Simulation summary

HSE06 predicts that a gallium substitutional next to a cobalt interstitial defect in silicon (charge 0, spin 1, about C3v symmetry, nucleus: Co with 1 Ga at 2.43 Å and 9 Si at 2.45 to 2.76 Å, part of the defect and with the most spin) has a net spin on the atom (in its Voronoi cell) of 1.807 electrons, a net s spin on the atom (in its PAW sphere) of 0.008 electrons, a net p spin on the atom (in its PAW sphere) of 0.008 electrons and a net d spin on the atom (in its PAW sphere) of 1.799 electrons.
DD-PBE0 on HSE06 geometries gives Ba on Hf's site next to Sn on Hf's site in monoclinic HfO2 [P21/c] (charge -1, spin 1/2, about C1 symmetry, nucleus: Hf with 8 O at 2.05 to 2.85 Å, 2.14 Å from the atom with the most spin) a net spin on the atom (in its Voronoi cell) of -0.007 electrons.
DD-PBE0 on HSE06 geometries gives boron replacing carbon next to beryllium replacing silicon in 4H-silicon carbide (4H polytype, charge 0, spin 1/2, on the hexagonal site of Si and the quasi-cubic site of C, about Cs symmetry, nucleus: Si with 3 C at 1.87 to 1.90 Å and 1 B at 1.93 Å, 1.93 Å from the atom with the most spin) (remark: this charge is never the stable one; probably depends on the cell's size) a net spin on the atom (in its Voronoi cell) of 0.001 electrons.
r²SCAN on HSE06 geometries predicts that aluminum replacing lanthanum next to yttrium replacing lanthanum in A-type lanthanum oxide (charge +1, spin 1/2, about C1 symmetry, nucleus: La with 7 O at 2.35 to 2.69 Å, 2.6 Å from the atom with the most spin) (remark: a lower, rearranged state exists) has a net spin on the atom (in its Voronoi cell) of -0.004 electrons.
DD-PBE0 on HSE06 geometries gives tantalum replacing gallium in gallium phosphide (charge 0, spin 1, about Td symmetry, nucleus: Ga with 4 P at 2.35 to 2.37 Å, 3.89 Å from the atom with the most spin, mean of 12 alike) a net spin on the atom (in its Voronoi cell) of 0.024 electrons.
HSE06 predicts that F on O's site next to Ga on Al's site in α-Al2O3 [R-3c] (charge 0, spin 1/2, about C1 symmetry, nucleus: F with 3 Al at 1.80 to 2.10 Å, part of the defect, 2.29 Å from the atom with the most spin) (remark: this charge is never the stable one) has a net spin on the atom (in its Voronoi cell) of 0.114 electrons, a net s spin on the atom (in its PAW sphere) of 0.013 electrons and a net p spin on the atom (in its PAW sphere) of 0.040 electrons.
PBEsol on HSE06 geometries predicts that calcium replacing zirconium next to titanium replacing zirconium in monoclinic zirconia (charge -1, spin 1/2, about C1 symmetry, nucleus: Ti with 6 O at 1.84 to 2.15 Å, part of the defect, 2.83 Å from the atom with the most spin) (remark: this charge is never the stable one) has a net spin on the atom (in its Voronoi cell) of -0.015 electrons.
HSE06 predicts that F on O's site next to Y on Zr's site in HfZrO4 [Pc] (polar orthorhombic phase, Hf and Zr in alternate (001) planes, charge -1, spin 1/2, on the O site with 1 Hf and 2 Zr at a mean 2.11 Å, about C1 symmetry, nucleus: F with 1 Zr at 2.19 Å, 1 Hf at 2.21 Å and 1 Y at 2.34 Å, part of the defect, 2.19 Å from the atom with the most spin) (remark: this charge is never the stable one) has a net spin on the atom (in its Voronoi cell) of 0.019 electrons and a net p spin on the atom (in its PAW sphere) of 0.001 electrons.